Calculated properties

PBE+D3(BJ) gives monoclinic ordered Mg₀.₅Zn₀.₅O (space group Cm, No. 8) (Cm ordering, 50% unlike pairs) (remark: doubtful: it includes the strain energy of another functional's geometry) a relative energy taking the Cm atomic ordering with 56% unlike-species pairs as zero of 0.415 meV per atom. SCAN gives monoclinic ordered Ga₀.₅Al₀.₅Sb (space group Cm, No. 8) (Cm ordering, 39% unlike pairs) (remark: doubtful: it includes the strain energy of another functional's geometry) a relative energy taking the Cm atomic ordering with 56% unlike-species pairs as zero of -0.829 meV per atom.